{"compound": "Mg3SSe2", "space_group": "No. 156", "method": "DFT (r2SCAN)", "average volume per atom [A^3/atom]": 25.0}
{"compound": "thortveitite (Sc2Si2O7)", "space_group": "C2/m", "method": "rSCAN", "remark": "doubtful: it includes the strain energy of another functional's geometry", "enthalpy of formation [eV/atom]": -3.49}